First-principles data

O4TaV (space group I4_1md, No. 109), Va_O^{×} (next to 2 Ta and 1 V), 36-atom supercell, elemental reference states by DFT-r2SCAN → formation enthalpy 6.2 eV
FeMnNi12Pt2 (space group P4/mmm, No. 123), Vac_Ni^{×} (next to 2 Fe, 8 Ni and 2 Pt), 32-atom supercell, elemental reference states by DFT-PBEsol → formation enthalpy 1.7 eV
TiNi4Cu (space group F-43m), neutral Cu vacancy, 24-atom cell, from the pure elements by TM (remark: doubtful: it includes the strain energy of another functional's geometry) → formation enthalpy 2.4 eV
AgCu2Se4V (space group P-42m, No. 111), Va_Ag^{×}, 32-atom supercell, elemental reference states by r²SCAN+rVV10 → formation enthalpy 0.7 eV
AlY2Zn (space group P4/mmm, No. 123), Y_Al^{×}, 32-atom supercell, elemental reference states by vdW-DF2 (remark: doubtful: it includes the strain energy of another functional's geometry) → formation enthalpy 2.2 eV
AuFe2Rh (space group P4/mmm, No. 123), Fe_Rh^{×}, 32-atom supercell, elemental reference states by PET-OMat-S (machine-learned potential) → formation enthalpy 0.4 eV
Pt2S2Se4Ta (space group Cm, No. 8), Vac_S^{×} (next to 2 Pt and 1 Ta), 27-atom supercell, elemental reference states by PET-OMat-S (machine-learned potential) (remark: doubtful: it includes the strain energy of another functional's geometry) → formation enthalpy 1.7 eV
N2PbTi4Zn (space group P-6m2, No. 187), Vac_N^{×}, 32-atom supercell, elemental reference states by rVV10 → formation enthalpy 4.3 eV
GaSb2Ti3Zr3 (space group P-62m, No. 189), Sb_i^{×}, 27-atom supercell, elemental reference states by DFT-HSE06 (remark: doubtful: it includes the strain energy of another functional's geometry) → formation enthalpy 3.6 eV
Ba2O6RuTi (space group P4/mmm, No. 123), Ti_Ru^{×}, 40-atom supercell, elemental reference states by optB88-vdW (remark: doubtful: it includes the strain energy of another functional's geometry) → formation enthalpy -6.8 eV
Sb2SeTe2, Vac_Sb^{×} (next to 2 Se and 4 Te) in a sheet, 20-atom supercell, elemental reference states by DFT-r2SCAN → formation enthalpy 1.8 eV
Ga2LaNi2Sc (space group P-3m1, No. 164), Ga_Sc^{×}, 24-atom supercell, elemental reference states by r²SCAN+rVV10+SOC → formation enthalpy 1.0 eV
FeNi2 (space group P-62m, No. 189), Vac_Fe^{×} (site 1 of 2), Fe-rich limit, 27-atom supercell by DFT-r2SCAN → formation enthalpy 1.4 eV
CNO2Y4 (space group I4/mmm, No. 139), Vac_N^{×}, 32-atom supercell, elemental reference states by PET-MAD-S 1.6 (machine-learned potential) → formation enthalpy 4.4 eV
Ga5InSb6 (space group R3, No. 146), Ga_i^{×}, 24-atom supercell, elemental reference states by DFT-PBEsol (remark: doubtful) → formation enthalpy 1.1 eV
MoSi (space group P4/nmm, No. 129), B_i^{×}, Mo-rich limit, 32-atom supercell by DFT-r2SCAN → formation enthalpy 1.0 eV